First-principles data

CeHoH₂I₄ (P6̄m2, No. 187) was studied in r2SCAN+rVV10, where its hole effective mass in the ab plane equals 14 m_e.
Within r²SCAN, CsIO₃ (R3m, No. 160) is found to have a hole effective mass in the ab plane of 1.7 m_e and a hole mass parallel to the c-axis of 0.84 m_e.
Within r2SCAN+rVV10, C20H16N2O (P-1) is found to have a hole effective mass at 8° from the normal to the ac plane of 5.8 m_e, a mh at 11° to [100] of 7.5 m_e and a valence-band hole effective mass at an angle of 4° to c of 12 m_e.
Within r2SCAN+rVV10, AsClF₂ (Ama2, No. 40) is found to have a mh* along b of 1.8 m_e and a hole mass parallel to the c-axis of 3.0 m_e.
YAuOSe (Cmme, No. 67) was studied in r²SCAN, where its mh* along b equals 0.12 m_e and its effective mass of holes in the a direction equals 2.7 m_e.
Within r²SCAN, PrNdO₂(CN₂) (P3m1, No. 156) is found to have a hole effective mass in the ab plane of 3.6 m_e and a hole mass parallel to the c-axis of 2.4 m_e.
Within r²SCAN, strontium oxide (SrO₂) (Pnma, No. 62) is found to have a hole mass parallel to the c-axis of 1.3 m_e, an effective mass of holes in the a direction of 1.3 m_e and a mh* along b of 3.4 m_e.
C₉H₁₁FN₆O₂ (P1̄, No. 2) was studied in r2SCAN+rVV10, where its effective mass of holes in the a direction equals 6.5 m_e and its hole effective mass along a direction 6° from [011̄] equals 17 m_e.
Within r²SCAN, CuAuSe₃S (P2₁/m, No. 11) is found to have a mh* along b of 0.38 m_e, a hole mass 12° off the bc-plane normal of 0.41 m_e and a valence-band hole effective mass at an angle of 12° to c of 1.8 m_e.
Within r2SCAN+U+rVV10, NaCrCl4 (C2/c) is found to have a hole mass 18° off the bc-plane normal of 5.6 m_e and an effective hole mass at right angles to that direction of 2.7 m_e.
Within r²SCAN, Cu₃PS₄ (I4̄2m, No. 121) is found to have a hole effective mass in the ab plane of 0.88 m_e and a hole mass parallel to the c-axis of 0.76 m_e.
KNa3F4 (Cmmm) was studied in r²SCAN, where its effective mass of holes in the a direction equals 2.7 m_e, its hole mass parallel to the c-axis equals 8.8 m_e and its mh* along b equals 46 m_e.
DyPS₄ (I4₁/acd, No. 142) was studied in r²SCAN, where its hole effective mass in the ab plane equals 2.1 m_e and its hole mass parallel to the c-axis equals 1.0 m_e.
Within r²SCAN, Sr₃As₄S₉ (Pna2₁, No. 33) is found to have a hole mass parallel to the c-axis of 4.1 m_e, an effective mass of holes in the a direction of 12 m_e and a mh* along b of 35 m_e.
Within r²SCAN, YAg2GaS4 (P1) is found to have a mh at 7° to [100] of 0.67 m_e, a hole effective mass along a direction 13° from [011̄] of 1.7 m_e and a hole effective mass along a direction 19° from [111] of 6.2 m_e.
yttrium silver fluoride (Y₂AgF₇) (R3̄m, No. 166) was studied in r²SCAN, where its hole effective mass in the ab plane equals 7.6 m_e.